Calculated properties

In5GaAs6 (Amm2), neutral vacancy on the In sublattice (next to 6 As, 1 Ga and 1 In), supercell of 24 atoms; DFT-PBEsol; mean outward shift of the defect site's first shell of neighbours: -0.214 Å; largest shift of a host atom: 0.995 Å
ScInGa2Al4P8 (Pm); DFT-PBEsol; volume: 21.5 Å³ per atom
Tl2AlInSe4 (I-42m), (100) surface, 12.0 Å film; DFT-PBEsol; ionization potential: 5.65 eV
Pt2SSeTe2 (P3m1); DFT-PBEsol; lowest optical phonon at the zone centre (negative if imaginary): 43.14 cm⁻¹
InGaSb2 (P3m1); PET-OMAD-S (machine-learned potential); shear modulus (Hill average): 21.32 GPa; Young's modulus (Hill average): 55.01 GPa; elastic constant C11: 71.55 GPa; elastic constant C12: 31.87 GPa; elastic constant C13: 24.21 GPa; elastic constant C33: 89.91 GPa
ε-Au3In, (100) face, 9.4 Å thick layer; DFT-PBEsol; density of states within about 0.2 eV of the Fermi level: 0.400 states/eV per atom
hcp Cu (P63/mmc), (0001) face, 8.2 Å thick layer; DFT-PBE; work function: 4.42 eV [measured: Cu (fcc, Fm-3m): work function 4.4 eV (polycrystal)]
ordered Hf0.25Ti0.75 (Imm2); DFT-PBEsol; lattice constant a: 2.991 Å; lattice constant b: 9.393 Å; lattice constant c: 5.129 Å; density: 7.424 g/cm³; mean distance to the nearest neighbour: 2.886 Å; shortest distance between two atoms: 2.879 Å